Calculated properties

Calculations on rock-salt indium nitride (Fm3̄m) with PBE yield a compression modulus of 161 GPa. In experiments on it, the bulk modulus is 163 GPa (rock-salt, high-pressure phase, zero-pressure value, energy-dispersive XRD).
With Stillinger-Weber (force field), we obtain for HgCd3S2Se2 (Pmm2) a compression modulus of 58 GPa.